We ran PET-OMat-S+D3(BJ) (machine-learned potential) on B4PAsSb2 (space group R3m) and found that its lowest zone-center optical phonon frequency (negative if imaginary) is 80.63 cm^-1, its mean phonon thermal conductivity κph at a temperature of 300 K is 121.8 W/m·K, its lattice thermal conductivity perpendicular to the c axis at 300 K is 148.2 W/m·K, its c-axis κ_lat at 300 K is 68.95 W/m·K and its average lattice thermal conductivity of the isotopically pure crystal at 300 K is 138.3 W/m·K.